DFT results

Crystal; Symmetry; Case; Functional; Result
monoclinic Cu₂HfS₂Se(100); #12; thickness t = 9.2 Å; r2SCAN+SOC; valence band maximum below the vacuum level 4.91 eV
tetragonal CdHgMg₂Te₄; #82; -; PET-OMAD-S (machine-learned potential); "Voigt–Reuss–Hill shear modulus 9.66 GPa; polycrystalline Young's modulus (Hill) 26.69 GPa; second-order elastic constant C11 44.36 GPa; second-order elastic constant C12 33.93 GPa; second-order elastic constant C13 34.06 GPa; second-order elastic constant C33 45.16 GPa"